Computed values

formula  system  theory  remark  rate constant at 200 °C expressed as log₁₀(k/s⁻¹)  rate constant at 300 °C expressed as log₁₀(k/s⁻¹)  rate constant at 400 °C expressed as log₁₀(k/s⁻¹)
outward diffusion of N at the Cu(100) surface  the most weakly bound atom of an adsorbed layer of 5.1 N atoms/nm² (3 per cell), with the others left on the surface, from its most stable site up to 2.15 Å deep to that on the surface  r2SCAN+rVV10 + harmonic transition-state theory on rescaled rev-vdW-DF2 geometries and vibrations  not checked against measurements  7.6  8.6  9.2
O migration (outward) at ScSi(010) (Sc termination)  axes c < a < b, 1.7 O atoms/nm², from its most stable site 2.15 to 4.3 Å deep to that up to 2.15 Å deep  r2SCAN+rVV10 + harmonic transition-state theory on rescaled rev-vdW-DF2 geometries and vibrations  not checked against measurements; run without spin, though it may be magnetic  0.7  2.8  4.3